Y4Sc2O9 (space group C2/m, no. 12), V_Sc[0], 30-atom host supercell
functional: DFT-LDA
total spin moment per cell: 1 μ_B
highest spin magnetic moment among all atomic sites: 0.396 μ_B

Ag2SiS3 (space group Cc, no. 9), Pt_Ag (site 1 of 2), on 1 of 12 sublattice sites
functional: DFT-LDA
total spin moment per cell: 1 μ_B
highest spin magnetic moment among all atomic sites: 0.347 μ_B